4H-SiC (space group P63mc), C on Si's site next to Sc on Si's site, 4H polytype, charge -1, C1 symmetry | PBEsol at r2SCAN's lattice | mean distance from C to 2 C neighbours (for the defect's C, 96-site cell, one k-point) 1.609 Å